{"formula": "α-cristobalite SiO2(101) with a single-silanol density of 4.9 nm⁻²", "case": "band of the bend of OH bonded to Si (mixed with the Si-O stretch of OH bonded to Si; one mode per cell) at the reacting site before the step La-O-H* + Hf(NMe2)4 → La-O-Hf(NMe2)3* + HNMe2 (earlier: LaCp3 binds at O-H and loses Cp as CpH, then H2O replaces the grafted group's Cp with OH, releasing CpH (twice)), 1.6 nm² cell", "xc": "r²SCAN+rVV10", "remark": "not checked against measurements; other bonds also changed, which the equation doesn't show", "absolute IR intensity A per cell (E-field perpendicular to the surface) [km/mol]": 69}